La<sub>2</sub>Ni<sub>4</sub>ZnP<sub>3</sub> (space group P-4m2) was studied in r2SCAN, where its average Bader charge of La equals 1.53 e, its average Bader charge of Ni equals -0.14 e, its average Bader charge of Zn equals 0.13 e and its average Bader charge of P equals -0.88 e.

Within r2SCAN, La<sub>2</sub>RhIr<sub>3</sub>P<sub>4</sub> (space group P-4m2) is found to have a N_5d(E<sub>F</sub>) of La in states/(eV·La atom) of 0.51, a N_4f(E<sub>F</sub>) of La in states/(eV·La atom) of 0.098, a N_4d(E<sub>F</sub>) of Rh in states/(eV·Rh atom) of 0.87, a N_5d(E<sub>F</sub>) of Ir in states/(eV·Ir atom) of 0.44 and a N_3p(E<sub>F</sub>) of P in states/(eV·P atom) of 0.27.